Computed values

gaseous thiophene by ωB97X-D3(BJ) → lowest CH Hirshfeld group charge -0.03 e, most positive Hirshfeld charge on a single CH group -0.02 e, net Hirshfeld charge on the S atom 0.11 e